{"formula": "KNaF2", "sg": "P4/mmm, tetragonal", "xc": "optB88-vdW", "remark": "doubtful: the cell and its end members may not have kept one structure", "enthalpy of mixing ΔH_mix from the Fm-3m end members NaF and KF [meV atom⁻¹]": 80.37}